Calculated properties

HSE06 ΔSCF on r2SCAN+rVV10 geometries predicts that a surface Hf atom (bonded to 4 F and 4 O; 2.2 Å below the adsorbate-free surface's top heavy atom) beside intact adsorbed CF3COOH on fluorinated monoclinic HfO2(-111), with 18.3 F per nm² (coverage 0.76 per nm²) (remark: its lab check passed, but had no case like this; the surface is metastable, as it has a lower form; its calibration, in a metal, may not carry over; a bond of the surface opens; less sure for a transition metal in a compound) has a core-level Hf 4f7/2 binding energy (from the vacuum level of the adsorbate-free surface, calibrated to one measured line) of 24.89 eV.